{"compound": "SnSSe", "space_group": "#156", "method": "rVV10", "E_form [eV/atom]": -0.39}
{"compound": "YTlSSe", "space_group": "#187", "method": "N12", "remark": "doubtful: it includes the strain energy of another functional's geometry", "E_form [eV/atom]": -1.31}